| Crystal | Space group | Theory | Remark | WMoSe₄–WMoS₄ mixing energy (Cm endmembers as reference) [meV atom⁻¹] |
|---|---|---|---|---|
| WMoSe₂S₂ | P1, No. 1 | r²SCAN50 | doubtful: it includes the strain energy of another functional's geometry | 0.085 |